Calculated properties

formula	space group	system	functional	surface energy σ [J m⁻²]
Fe3N2(001) slab	Pnma	slab thickness = 22.0 Å	GGA-PBEsol	2.12